Simulation summary

Crystal & Symmetry & Functional & Calculated energy band gap [eV] & measured \\
\hline
2H-tungsten(IV) telluride & - & rev-vdW-DF2 & 0.9 & WTe2 (1T', 6-layer polytype): band gap = 0.06 eV (quantum spin Hall monolayer on bilayer graphene/6H-SiC, ARPES) \\
BaMgAl3 & F222 & r2SCAN & 0.0 & - \\